crystal; symmetry; system; functional; remark; result
trigonal magnesium cadmium oxide Mg₂CdO₃; P3̄m1, trigonal; -; DFT (PBE); -; calculated smallest direct gap 2.087 eV
wolframite-type NiWO₄; -; -; DFT-LDA; -; net spin moment 0.33 μB/atom
orthorhombic indium selenide InSe(001) surface; Pnnm, orthorhombic; 8.3-Å-thick slab; PBEsol+D3(BJ); doubtful: it includes the strain energy of another functional's geometry; γ_surf 0.74 J/m2
Ge2PbSiN4O2; P1; -; DFT-LDA; doubtful: it includes the strain energy of another functional's geometry; enthalpy of mixing ΔH_mix from the Cm end members GeSiN₂O and GePbN₂O -6.699 meV atom⁻¹
anticotunnite Rb₂S(010) surface; -; 7.6-Å-thick slab; PET-OMat-S (machine-learned potential); -; γ_surf 0.22 J/m2
GaAl5; C2/m; (100) surface, 12.1 Å film; DFT (PBEsol); -; "mean nearest-neighbour distance 2.795 angstrom; film thickness measured between the outermost atomic centers 10.15 angstrom; minimum interatomic distance 2.788 angstrom"
monoclinic scandium niobium sulfide ScNbS₄; P2/m, monoclinic; -; PBE+D3(BJ); -; formation energy -1.41 eV atom⁻¹
TaSiC2; P63mc; -; AM05; -; N(E) within ~0.4 eV of EF 0.338 states/eV per atom